DFT results

r²SCAN+rVV10 gives KSr2Cd2Sb3 (space group Pnma) an average atomic basin volume of potassium from Bader analysis of 22.5 Å³, an average atomic basin volume of strontium from Bader analysis of 20.9 Å³, an average atomic basin volume of cadmium from Bader analysis of 25.0 Å³ and an average atomic basin volume of antimony from Bader analysis of 45.8 Å³. r2SCAN meta-GGA predicts that CsSn₄O₈ (space group I4/m) has an average atomic basin volume of cesium from Bader analysis of 30.9 Å³, an average atomic basin volume of tin from Bader analysis of 11.2 Å³ and an average atomic basin volume of oxygen from Bader analysis of 14.5 Å³. r2SCAN meta-GGA predicts that Pd₅PtCu₂ (space group Pbam) has an average atomic basin volume of palladium from Bader analysis of 14.9 Å³, an average atomic basin volume of platinum from Bader analysis of 17.0 Å³ and an average atomic basin volume of copper from Bader analysis of 10.9 Å³. r²SCAN+rVV10 gives ordered Cs₂.₅Li₀.₅As (space group P6₃/mmc) an average atomic basin volume of cesium from Bader analysis of 42.6 Å³, an average atomic basin volume of lithium from Bader analysis of 4.6 Å³ and an average atomic basin volume of arsenic from Bader analysis of 58.9 Å³. r2SCAN meta-GGA predicts that ScZr2In (space group Cmcm) has an average atomic basin volume of scandium from Bader analysis of 13.5 Å³, an average atomic basin volume of zirconium from Bader analysis of 22.9 Å³ and an average atomic basin volume of indium from Bader analysis of 31.0 Å³. r2SCAN meta-GGA predicts that V₆Ni₁₆Si₇ (space group Fm-3m) has an average atomic basin volume of vanadium from Bader analysis of 11.3 Å³, an average atomic basin volume of nickel from Bader analysis of 11.9 Å³ and an average atomic basin volume of silicon from Bader analysis of 10.6 Å³. r²SCAN+rVV10 gives Ca₂PI (space group R-3m) an average atomic basin volume of calcium from Bader analysis of 14.7 Å³, an average atomic basin volume of phosphorus from Bader analysis of 39.9 Å³ and an average atomic basin volume of iodine from Bader analysis of 47.6 Å³. r2SCAN meta-GGA gives Ti₄WIr₃ (space group P4/mmm) an average atomic basin volume of titanium from Bader analysis of 9.1 Å³, an average atomic basin volume of tungsten from Bader analysis of 20.6 Å³ and an average atomic basin volume of iridium from Bader analysis of 21.3 Å³. r²SCAN+U gives CaMg30MnO32 (space group P4/mmm) an average atomic basin volume of calcium from Bader analysis of 9.8 Å³, an average atomic basin volume of magnesium from Bader analysis of 4.5 Å³, an average atomic basin volume of manganese from Bader analysis of 9.0 Å³ and an average atomic basin volume of oxygen from Bader analysis of 14.2 Å³. r²SCAN+rVV10 predicts that Cs₂CeI₄Br₂ (space group C2/m) has an average atomic basin volume of cesium from Bader analysis of 40.5 Å³, an average atomic basin volume of cerium from Bader analysis of 19.5 Å³, an average atomic basin volume of iodine from Bader analysis of 51.0 Å³ and an average atomic basin volume of bromine from Bader analysis of 40.9 Å³. r2SCAN meta-GGA predicts that SrCu(SeO₃)₂ (space group C2/c) has an average atomic basin volume of strontium from Bader analysis of 17.4 Å³, an average atomic basin volume of copper from Bader analysis of 11.1 Å³, an average atomic basin volume of selenium from Bader analysis of 15.1 Å³ and an average atomic basin volume of oxygen from Bader analysis of 15.8 Å³. r²SCAN+U predicts that Ca₆VO₈ (space group I4/mmm) has an average atomic basin volume of calcium from Bader analysis of 11.8 Å³, an average atomic basin volume of vanadium from Bader analysis of 7.1 Å³ and an average atomic basin volume of oxygen from Bader analysis of 16.1 Å³. r²SCAN+rVV10 gives Rb₂MnS₂ (space group Ibam) an average atomic basin volume of rubidium from Bader analysis of 28.8 Å³, an average atomic basin volume of manganese from Bader analysis of 12.9 Å³ and an average atomic basin volume of sulfur from Bader analysis of 36.5 Å³. r2SCAN meta-GGA predicts that LaSc₂Ge₄ (space group Immm) has an average atomic basin volume of lanthanum from Bader analysis of 23.3 Å³, an average atomic basin volume of scandium from Bader analysis of 12.2 Å³ and an average atomic basin volume of germanium from Bader analysis of 25.8 Å³. r2SCAN meta-GGA predicts that La₃Ir₄Sn₄ (space group I-43m) has an average atomic basin volume of lanthanum from Bader analysis of 25.0 Å³, an average atomic basin volume of iridium from Bader analysis of 23.6 Å³ and an average atomic basin volume of tin from Bader analysis of 23.4 Å³. r2SCAN meta-GGA predicts that WCo10B3 (space group Fm-3m) has an average atomic basin volume of tungsten from Bader analysis of 13.9 Å³, an average atomic basin volume of cobalt from Bader analysis of 10.3 Å³ and an average atomic basin volume of boron from Bader analysis of 7.4 Å³.